Calculated properties

clean Si(100)-p(2×2) with buckled dimers, surface Si atom (bonded to 3 Si, and to Si of the adsorbate; 0.2 Å below the adsorbate-free surface's top heavy atom) beside reacted SiMe3(NHSiMe3) (split into C3H9Si (on Si) and C3H10NSi (on Si)), adsorbed at a surface density of 0.85 × 10¹⁴ per cm² by r²SCAN ΔSCF on r²SCAN+rVV10 geometries (remark: its lab check passed, but had no case like this; other products may be lower) => Si 2p3/2 XPS peak position on a binding-energy scale zeroed at the adsorbate-free surface's vacuum level and calibrated with one measured line 104.12 eV, Si 2p3/2 BE shift from the substrate signal -0.12 eV, initial-state contribution to the Si 2p3/2 core-level shift relative to the substrate peak -0.20 eV, final-state (screening) contribution to the Si 2p3/2 binding energy shift from the substrate line 0.08 eV
amorphous Si3N4 with 4.3 NH2 and 4.3 NH per nm², surface Si atom (bonded to 3 N, and to C of the adsorbate; 1.8 Å below the adsorbate-free surface's top heavy atom) beside reacted 3-hexyne (inserted into a surface Si-N bond), coverage 0.86 per nm² by PBEsol ΔSCF on r²SCAN+rVV10 geometries (remark: its lab check passed, but had no case like this; one small patch, and a learned potential made the glass; the surface is metastable, as it has a lower form; other products may be lower) => Si 2p3/2 XPS peak position on a binding-energy scale zeroed at the adsorbate-free surface's vacuum level and calibrated with one measured line 104.76 eV, Si 2p3/2 BE shift from the substrate signal -0.35 eV